With SevenNet-l3i5 (machine-learned potential), we obtain for ZrNi6Sb (space group P4/mmm) a volume per atom of 13.0 A^3/atom.
With DFT-r2SCAN, we obtain for C4CrMo3 (space group Imm2, no. 44) a cell length a of 2.878 Å, a b of 11.07 Å, a unit-cell parameter c of 4.968 Å, a calculated density of 8.135 g/cm^3, a nearest-neighbor distance averaged over all atoms of 2.131 Å and a smallest interatomic separation of 2.116 Å.
Calculations on a neutral Au vacancy (V_Au) (4-fold site) in AlAu2GaY (space group P4/nmm, no. 129) (30-site supercell) with r2SCAN+SOC yield a N(E) within ~0.4 eV of E_F of 0.444 states/eV per atom.
Calculations on Hf substituting for Ta in TiTaMoRu (space group F-43m) (1 in 8) with DFT-PBEsol yield a substitution energy of 0.22 eV.